Simulation summary

crystal & functional & remark & log10 of the pseudo-first-order rate constant in s⁻¹ at 100 Pa of co-reactant and 200 °C & log10 of the pseudo-first-order rate constant in s⁻¹ at 100 Pa of co-reactant and 300 °C & log10 of the pseudo-first-order rate constant in s⁻¹ at 100 Pa of co-reactant and 400 °C \\
\hline
gas-phase reaction SnCl4 + NH3 → SnCl3(NH2) + HCl & transition-state theory on ωB97M(2)//PBE0-D3(BJ) & not checked against measurements; the saddle lies below the separated products; the barrier from the reactants' complex may be much higher & -4.0 & -2.8 & -1.9 \\
gas-phase reaction SiH2(NHtBu)2 + H2O → SiH(NHtBu)2(OH) + H2 & transition-state theory on PBE0-D3(BJ) & not checked against measurements; the barrier from the reactants' complex may be much higher & -10.7 & -8.5 & -7.0 \\
gas-phase reaction SiMe2(OMe)2 + HF → SiMe2F(OMe) + MeOH & transition-state theory on r²SCAN-D4//PBE0-D3(BJ) & not checked against measurements; the barrier from the reactants' complex may be much higher & -2.9 & -2.0 & -1.3 \\
gas-phase reaction In(OEt)3 + H2S → In(OEt)2(SH) + EtOH & transition-state theory on ωB97M-V//PBE0-D3(BJ) & not checked against measurements; the reactants first form a complex; the barrier from the reactants' complex may be much higher & 6.2 & 5.4 & 4.9 \\